First-principles data

## ZrICl (space group R3m)
a calculation of masses (PBEsol's bands fitted to HSE06's, with spin-orbit coupling) results
m*_DOS,e (HSE06): 1.57 m₀
min[E_CB2(k) − E_CB1(k)] for k near the CBM (HSE06): 0.99 eV
assured electron DOS mass mde calculated with the HSE06 hybrid functional: 1.57 m₀
limited conduction-band DOS effective mass from HSE06: 1.57 m₀